Computed values

Calculations on one triplet O2 molecule in a-SiN:H ([H] = 20 at.%, cell composition Si44N62H26) (saddle point at one simulation cell's bottleneck, Si9N9 ring, centered 1.79 Å from the closest atom of the pristine glass, closest contact O···H = 1.99 Å) with r2SCAN+rVV10 (remark: the glass is a bond-switching model; the search can miss sites where the gas takes an electron or reacts; for the intact gas, which may also react with the glass) yield a Bader charge of the molecule of -0.18 e, a share of the free molecule's spin that stays on it of 0.92, a bond length in the molecule of 1.239 Å, a largest displacement of an atom of the glass of 0.71 Å and a strain energy of the glass of 0.21 eV.